Computed values

formula; space group; method; remark; mh* (harmonic average over directions) [mₑ]
ordered MgAl1.5Ga0.5O4; #166; LDA; doubtful; 2.148